Task: estimate the GGA-PBEsol result for the (10-10) surface plane of hafnium mononitride (HfN) (space group P6<sub>3</sub>/mmc, hexagonal) (thickness t = 13.6 Å) (remark: doubtful: it includes the strain energy of another functional's geometry).
Answer: γ<sub>surf</sub> 2.4 J m-2

Task: estimate the LDA result for a (001)-oriented CoPdGe<sub>2</sub> surface (space group P2<sub>1</sub>, monoclinic) (thickness t = 4.9 Å) (remark: doubtful: it includes the strain energy of another functional's geometry).
Answer: γ<sub>surf</sub> 1.2 J m-2

Q: What does GGA-PBEsol give for the (11-20) surface of GaInO3 (space group R3c) (7.9 Å film)?
A: The γ<sub>surf</sub> is 1.3 J m-2.

Task: estimate the GGA-PBEsol result for the (11-20) surface of MgZnO2 (space group P3m1) (6.5 Å film).
Answer: γ<sub>surf</sub> 1.2 J m-2

Task: estimate the SevenNet-l3i5 (machine-learned potential) result for a (100)-oriented ordered Mg<sub>0.5</sub>Zn<sub>0.5</sub>F<sub>2</sub> surface (space group Cmmm, orthorhombic) (thickness t = 10.1 Å).
Answer: γ<sub>surf</sub> 0.5 J m-2

Q: What does PW91 give for the (11-20) surface plane of gallium sesquisulfide (Ga<sub>2</sub>S<sub>3</sub>) (space group R-3c, rhombohedral) (thickness t = 6.2 Å) (remark: doubtful: it includes the strain energy of another functional's geometry)?
A: The γ<sub>surf</sub> is 0.3 J m-2.

Q: What does optB88-vdW give for a (010)-oriented ScGaAlN<sub>3</sub> surface (space group Imm2, orthorhombic) (thickness t = 6.6 Å) (remark: doubtful: it includes the strain energy of another functional's geometry)?
A: The γ<sub>surf</sub> is 1.3 J m-2.

Q: What does r²SCAN give for the (101) surface of TiV4Si3 (space group I4/mcm) (4.2 Å film) (remark: doubtful: it includes the strain energy of another functional's geometry)?
A: The γ<sub>surf</sub> is 2.2 J m-2.

Task: estimate the MACE-MPA-0 (machine-learned potential) result for a (010)-oriented Ga<sub>3</sub>NPAs surface (space group Cm, monoclinic) (thickness t = 5.5 Å).
Answer: γ<sub>surf</sub> 0.6 J m-2

Task: estimate the PW91 result for a (110)-oriented zinc-blende mercuric telluride surface (thickness t = 6.9 Å) (remark: doubtful: it includes the strain energy of another functional's geometry).
Answer: γ<sub>surf</sub> 0.1 J m-2

Q: What does r²SCAN give for a (11-20)-oriented ordered In<sub>0.2</sub>Ga<sub>0.4</sub>Al<sub>0.4</sub>As surface (space group R3m, rhombohedral) (thickness t = 8.2 Å) (remark: doubtful: it includes the strain energy of another functional's geometry)?
A: The γ<sub>surf</sub> is 0.7 J m-2.

Task: estimate the r²SCAN result for a (001)-oriented scheelite-type strontium molybdate surface (space group I4<sub>1</sub>/a, tetragonal) (thickness t = 6.1 Å).
Answer: γ<sub>surf</sub> 0.5 J m-2

Q: What does GGA-PBEsol give for the (11-20) surface plane of lithium aluminum disulfide (LiAlS<sub>2</sub>) (space group R3m, rhombohedral) (thickness t = 9.4 Å)?
A: The γ<sub>surf</sub> is 0.4 J m-2.

Task: estimate the GGA-PBEsol result for a (11-20)-oriented WSiC<sub>2</sub> surface (space group R3m, rhombohedral) (thickness t = 7.8 Å) (remark: doubtful: it includes the strain energy of another functional's geometry).
Answer: γ<sub>surf</sub> 2.2 J m-2

Task: estimate the PET-OMat-S (machine-learned potential) result for a (010)-oriented CuAl<sub>3</sub> surface (space group R-3m, rhombohedral) (thickness t = 8.4 Å).
Answer: γ<sub>surf</sub> 1.0 J m-2

Task: estimate the GGA-PBEsol result for a (100)-oriented tetragonal rutile vanadium dioxide surface (thickness t = 4.5 Å).
Answer: γ<sub>surf</sub> 0.8 J m-2